We ran HSE on C diffusing interstitially in monoclinic HfO2 (path: the lowest for long-range travel within one plane, charge -2) (remark: a rival form or path lies close; not checked against measurements) and found that its migration volume ΔV_m = ∂E_m/∂P is -0.1 Å³, its strain derivative of the migration barrier for biaxial strain in the (001) plane (tensile positive) is 131 meV/% and its dE_m/dε (uniaxial stress ∥ [100], tensile ε > 0) is 57 meV/%. We ran GGA-PBEsol on S migration by the interstitial mechanism in C in Fd-3m (path: the lowest for long-range travel, charge 0) (remark: the same calculation in r2SCAN missed its lab check) and found that its migration volume ΔV_m = ∂E_m/∂P is 1.2 Å³, its dE_m/dε for in-plane biaxial strain, (001) plane (ε > 0 in tension, min. over orientations) is -89 meV/%, its biaxial strain sensitivity of the activation energy for migration, (001) plane, tension positive, signed maximum over orientations is -41 meV/%, its lower limit over orientations of the slope of hopping barrier versus tensile strain, uniaxial loading along [110] is -237 meV/% and its max. dE_m/dε over orientations (uniaxial stress ∥ [110], tensile ε > 0) is 197 meV/%. When vacancy-assisted diffusion of substitutional Sb on Si sites in diamond cubic Si (path: the lowest for long-range travel, charge +1) is calculated with r²SCAN (remark: a rival form or path lies close; energies and stresses disagree on it; this method missed its lab check), the migration volume ΔV_m = ∂E_m/∂P is 1.8 Å³.